DFT results

We ran r²SCAN with HSE06 band edges on Sc on Mg's site in Mg3As2 (Ia-3) (remark: further charges may be stable) and found that its no-phonon line energy for hole trapping by the defect in charge state 0 is 1.87 eV, its Franck-Condon shift dFC for capture of a hole by a center of charge 0 is 0.17 eV, its mean energy of the phonons coupled to hole capture by a centre of charge 0 is 33 meV, its lower-bound Huang-Rhys factor for capture of a hole by the defect with charge 0 is 5.2, its classical barrier for nonradiative hole capture in charge state 0 is 4.18 eV and its emission peak energy for radiative hole capture in charge state 0 is 1.69 eV.

When the (0 0 1) surface of Fe₃Co₄Si (I4/mmm) (terminated by a half-occupied layer of FeSi over 2 Co) is calculated with r2SCAN, the magnetic moment within the atomic spheres of the uppermost Fe atoms is 3.12 μ_B and the magnetic moment within the atomic spheres of the uppermost Co atoms is 1.81 μ_B.

We ran r2SCAN on the (011̄2) surface of Ta₆Zn₇ (R3̄m) (terminated by TaZn₂ over Ta) and found that its E_surf is 2.39 J m-2.

When the (0 0 1) surface of MgV₄O₈ (C2) (terminated by V₂O₂ over O) is calculated with r²SCAN+U, the outward relaxation of surface V atoms relative to the slab center is -0.18 angstrom and the outward relaxation of surface O atoms relative to the slab center is -0.05 angstrom.

We ran PBE0 on B on N's site next to Be on B's site in h-BN (P63/mmc) and found that its pair binding energy ((B_N-Be_B)[0] from B_N[0] + Be_B[0], > 0 is attractive) is 2.23 eV, its pair binding energy ((B_N-Be_B)[-] from B_N[0] + Be_B[-], > 0 is attractive) is -0.04 eV and its pair binding energy ((B_N-Be_B)[2-] from B_N[-] + Be_B[-], > 0 is attractive) is -1.03 eV.

When La2NiIrO6 (P21/c) is calculated with r2SCAN, the μ_0M_s is 0.28 T and the P(EF) is -98 %.

When a Li dopant on a Zn site in zinc carbodiimide (ZnCN₂) (I4̄2d) (μi fixed by the host's decomposition phases) is calculated with r²SCAN with HSE06 band edges (remark: further charges may be stable), the defect formation energy at mid-gap is 0.72 eV.

When a neutral In vacancy defect in Ho₂In (P6₃/mmc) (In-rich growth conditions) is calculated with r2SCAN, the E_form is 2.80 eV.